First-principles data

SnSiF6 (P3) | r²SCAN, of the electrons alone, at long wavelengths | real part of the refractive index 1.579 | n$_{max}$ − n$_{min}$ 0.006
BaCa3TiN4 (I41/a) | HSE06 | theoretical min. direct gap 2.87 eV
thallium barium nitride (TlBa3N3) (P6_3/m) | HSE06 | theoretical min. direct gap 1.26 eV
IrMgSb (F$\bar{4}$3m) | r2SCAN | modulus of rigidity (G) 40 GPa | modulus of elasticity in tension 107 GPa
InSnTeI (Pmn21) | r²SCAN+rVV10 | average volume per atom 33.9 Å3/atom
HgBeS2 (I-42d) | r2SCAN | formation energy -0.69 eV atom⁻¹
InRu$_{2}$Sc (Fm$\bar{3}$m) | LDA | magnetic moment per atom 0.00 μB per atom
Tl$_{3}$Sr$_{5}$ (I4/mcm) | r2SCAN | mass density 5.55 g/cm3 | density of states at the Fermi energy 0.91 per eV per atom